| formula | system | functional | remark | length of the newly formed Si-Cl bond in the product [angstrom] |
|---|---|---|---|---|
| Si(100)-(2×1) passivated with one Cl per dimer atom (two per dimer) | etch step (*Si)2SiCl2 + Cl(g) → (*Si)SiCl3 + *Si• (Cl• breaking the Si-Si back bond; once the site has reacted with 1 Cl2), cell area 1.18 nm² | r2SCAN+rVV10 | includes the strain of a crowded layer; the path was followed in a higher electronic state | 2.05 |